| formula | space group | case | functional | remark | interlayer binding energy (HSE06+MBD-FI) [meV/Å²] |
|---|---|---|---|---|---|
| LiSbSeS | Pnma, No. 62 | scheme: MBD-FI, parts: layers | HSE06+MBD-FI (on r²SCAN+rVV10's structures) | unreliable with an alkali metal | 59.2 |
| 1T-germanium disulphide | - | scheme: MBD-FI, parts: layers | HSE06+MBD-FI | - | 11.2 |
| chalcostibite copper antimony disulphide | Pnma, No. 62 | scheme: MBD-FI, parts: layers | HSE06+MBD-FI (on r²SCAN+D4's structures) | - | 48.6 |
| LiTiV2F15 | R3c, No. 161 | scheme: MBD-FI, parts: layers | HSE06+MBD-FI (on r²SCAN+U+rVV10's structures) | unreliable with an alkali metal | 10.0 |
| Ti2Nb4N3Cl5F | Cm, No. 8 | scheme: MBD-FI, parts: layers | HSE06+MBD-FI (on r²SCAN+D4's structures) | - | 13.7 |
| Ni(HNO3)(NO3)2 | Pc | scheme: MBD-FI, parts: layers | HSE06+MBD-FI (on r²SCAN+U+rVV10's structures) | - | 5.4 |
| HfSiTe | P4/nmm | scheme: MBD-FI, parts: layers | HSE06+MBD-FI (on r²SCAN+D4's structures) | - | 27.2 |
| BeReON2H | Pm, No. 6 | scheme: MBD-FI, parts: layers | HSE06+MBD-FI (on r²SCAN+rVV10's structures) | - | 89.5 |